{"formula": "amorphous InGaZnO4 (cooled at 3 K/ps)", "case": "O atom (bonded to 1 In, 1 Ga and 1 Zn; 3.84 Å from the defect) at interstitial H (charge -1; as a hydroxyl; nearest metals Ga at 2.4 Å, Zn at 2.5 Å, Zn at 2.6 Å, In at 2.7 Å and In at 2.8 Å)", "xc": "LAK on r2SCAN geometries", "remark": "such values missed their lab check; a learned potential made the glass; metals trap two of the electrons, and in HSE06 such forms are almost never as stable as charge +1; includes a lasting rearrangement of the glass", "NQCC C_Q for ¹⁷O [MHz]": 5.44}
{"formula": "a-In–Ga–Zn–O with cation ratio In:Ga:Zn = 10:1:1", "case": "O atom (bonded to 3 In and 1 Ga; 2.96 Å from the defect) at interstitial H (charge -1; as a hydroxyl; nearest metals In at 2.6 Å, Ga at 2.6 Å, Ga at 2.8 Å, In at 2.8 Å and In at 3.1 Å)", "xc": "LAK on r2SCAN geometries", "remark": "such values missed their lab check; a learned potential made the glass; it may ionize in a larger cell; metals trap two of the electrons, and in HSE06 such forms are almost never as stable as charge +1; includes a lasting rearrangement of the glass; the sign means little, as η is near 1", "NQCC C_Q for ¹⁷O [MHz]": -1.47}
{"formula": "a-In–Ga–Zn–O with cation ratio In:Ga:Zn = 1:1:4", "case": "O atom (bonded to 3 Zn at 1.88 to 1.99 Å), quenched sample no. 4, free of defects", "xc": "r²SCAN", "remark": "such values missed their lab check; a learned potential made the glass", "NQCC C_Q for ¹⁷O [MHz]": 4.16, "quadrupole asymmetry parameter η": 0.25}
{"formula": "a-In–Ga–Zn–O with cation ratio In:Ga:Zn = 1:1:2", "case": "O atom (bonded to 2 Ga and 1 Zn; 2.97 Å from the defect) at an O vacancy holding one H (charge +1; as H on metal; the missing O was bonded to 2 Ga and 1 Zn; nearest metals Ga at 1.7 Å, Ga at 1.9 Å, Zn at 2.0 Å, In at 3.2 Å and Zn at 3.4 Å)", "xc": "LAK on r2SCAN geometries", "remark": "such values missed their lab check; a learned potential made the glass", "NQCC C_Q for ¹⁷O [MHz]": 4.42}
{"formula": "amorphous In2O3", "case": "O atom (bonded to 4 In; 3.33 Å from the defect) at an O vacancy (charge 0; the missing O was bonded to 4 In; nearest metals In at 1.6 Å, In at 2.1 Å, In at 2.1 Å and In at 2.7 Å)", "xc": "r²SCAN", "remark": "such values missed their lab check; a learned potential made the glass; it may ionize in a larger cell", "NQCC C_Q for ¹⁷O [MHz]": 1.80, "quadrupole asymmetry parameter η": 0.27}
{"formula": "amorphous form of Ga₂O₃", "case": "O atom (bonded to 3 Ga at 1.81 to 1.97 Å), quenched sample no. 2, free of defects", "xc": "HSE06 on r2SCAN geometries", "remark": "such values missed their lab check; a learned potential made the glass", "NQCC C_Q for ¹⁷O [MHz]": 5.53}
{"formula": "a-In–Ga–Zn–O with cation ratio In:Ga:Zn = 2:1:3", "case": "O atom (bonded to 1 In, 1 Ga and 2 Zn at 1.84 to 2.38 Å), quenched sample no. 2, free of defects", "xc": "r2SCAN with semicore states", "remark": "such values missed their lab check; a learned potential made the glass", "NQCC C_Q for ¹⁷O [MHz]": 2.13}
{"formula": "amorphous In-Ga-Zn oxide (In:Ga:Zn = 2:1:1)", "case": "O atom (neighbours Ga at 2.00 Å (which has 5 O), In at 2.06 Å (4 O), In at 2.27 Å (5 O), In at 2.31 Å (3 O); 2.82 Å from the defect) at an O vacancy holding one H (charge -1; as H on metal; the missing O was bonded to 4 In; nearest metals In at 1.9 Å, In at 2.4 Å, In at 2.7 Å, In at 2.9 Å and In at 3.5 Å)", "xc": "LAK on r2SCAN geometries", "remark": "such values missed their lab check; a learned potential made the glass; it may ionize in a larger cell; metals trap two of the electrons, and in HSE06 such forms are almost never as stable as charge +1", "NQCC C_Q for ¹⁷O [MHz]": -3.40, "quadrupole asymmetry parameter η": 0.71}
{"formula": "non-crystalline In-Zn oxide of metal composition In:Zn = 1:3", "case": "O atom (bonded to 2 In and 2 Zn; to 2 In and 1 Zn without the defect; 3.46 Å from the defect) at an O vacancy holding one H (charge +1; as H on metal; the missing O was bonded to 2 In and 2 Zn; nearest metals Zn at 1.8 Å, In at 2.2 Å, In at 2.4 Å, Zn at 2.6 Å and Zn at 3.0 Å)", "xc": "LAK on r2SCAN geometries", "remark": "such values missed their lab check; a learned potential made the glass; the sign means little, as η is near 1", "NQCC C_Q for ¹⁷O [MHz]": -2.89}
{"formula": "amorphous Ga-Zn oxide (Ga:Zn = 1:5)", "case": "O atom (bonded to 4 Zn; 2.77 Å from the defect) at an O vacancy holding one H (charge -1; as H on metal; the missing O was bonded to 1 Ga and 3 Zn; nearest metals Zn at 1.4 Å, Zn at 1.9 Å, Zn at 2.0 Å, Ga at 2.3 Å and Zn at 3.3 Å)", "xc": "r²SCAN", "remark": "such values missed their lab check; a learned potential made the glass; it may ionize in a larger cell; metals trap two of the electrons, and in HSE06 such forms are almost never as stable as charge +1", "NQCC C_Q for ¹⁷O [MHz]": -3.41, "quadrupole asymmetry parameter η": 0.45}
{"formula": "amorphous In-Ga-Zn oxide (In:Ga:Zn = 4:2:3)", "case": "O atom (bonded to 2 In and 2 Zn; 3.24 Å from the defect) at an O vacancy holding one H (charge +1; as H on metal; the missing O was bonded to 1 In, 1 Ga and 1 Zn; nearest metals Ga at 1.9 Å, Zn at 2.3 Å, In at 2.6 Å, Zn at 3.0 Å and In at 3.5 Å)", "xc": "LAK on r2SCAN geometries", "remark": "such values missed their lab check; a learned potential made the glass", "NQCC C_Q for ¹⁷O [MHz]": -2.43}
{"formula": "a-In–Ga–Zn–O with cation ratio In:Ga:Zn = 5:1:3", "case": "O atom (bonded to 2 In and 1 Zn at 1.99 to 2.09 Å), quenched sample no. 1, free of defects", "xc": "LAK on r2SCAN geometries", "remark": "such values missed their lab check; a learned potential made the glass", "NQCC C_Q for ¹⁷O [MHz]": 3.92}
{"formula": "a-In–Ga–Zn–O with cation ratio In:Ga:Zn = 5:1:6", "case": "O atom (bonded to 3 In and 1 Zn; 3.36 Å from the defect) at interstitial H (charge -1; as a hydroxyl; nearest metals In at 2.2 Å, Zn at 2.4 Å, Zn at 2.5 Å, In at 2.5 Å and In at 2.9 Å)", "xc": "HSE06 on r2SCAN geometries", "remark": "such values missed their lab check; a learned potential made the glass; metals trap two of the electrons, and in HSE06 such forms are almost never as stable as charge +1; includes a lasting rearrangement of the glass", "NQCC C_Q for ¹⁷O [MHz]": -1.68}
{"formula": "a-In–Ga–Zn–O with cation ratio In:Ga:Zn = 1:2:1", "case": "O atom (bonded to 1 In, 2 Ga and 1 Zn; 3.74 Å from the defect) at interstitial H (charge +1; as a hydroxyl; nearest metals Zn at 2.5 Å, Zn at 2.5 Å, Zn at 2.5 Å, Ga at 3.2 Å and Ga at 3.2 Å)", "xc": "HSE06 on r2SCAN geometries", "remark": "such values missed their lab check; a learned potential made the glass", "NQCC C_Q for ¹⁷O [MHz]": 1.22}
{"formula": "a-In–Ga–Zn–O with cation ratio In:Ga:Zn = 1:3:2", "case": "O atom (bonded to 1 In, 2 Ga and 1 Zn; 3.47 Å from the defect) at interstitial H (charge -1; as a hydroxyl; nearest metals Ga at 2.4 Å, Ga at 2.5 Å, Ga at 2.5 Å, Ga at 2.7 Å and In at 3.3 Å)", "xc": "r²SCAN", "remark": "such values missed their lab check; a learned potential made the glass; it may ionize in a larger cell; metals trap two of the electrons, and in HSE06 such forms are almost never as stable as charge +1; the sign means little, as η is near 1", "NQCC C_Q for ¹⁷O [MHz]": -3.22, "quadrupole asymmetry parameter η": 0.94}
{"formula": "non-crystalline In-Zn oxide of metal composition In:Zn = 1:2", "case": "O atom (bonded to 2 In and 1 Zn at 1.97 to 2.16 Å), quenched sample no. 1, free of defects", "xc": "r²SCAN", "remark": "such values missed their lab check; a learned potential made the glass", "NQCC C_Q for ¹⁷O [MHz]": 2.62, "quadrupole asymmetry parameter η": 0.77}